reaction RuO(MeCp)* → RuO* + (MeCp)* on Ru(0001); harmonic transition-state theory on r2SCAN+rVV10//rev-vdW-DF2 (remark: the same calculation in rev-vdW-DF2 missed its lab check on barriers; DFT didn't follow the whole path); log10 k_fwd (s⁻¹) at 200 °C: 0.2; log10 k_fwd (s⁻¹) at 300 °C: 2.3; log10 k_fwd (s⁻¹) at 400 °C: 3.8; log10 of the reverse rate coefficient in s⁻¹ per surface site at 300 °C, for unit coverages of the reacting species: 1.2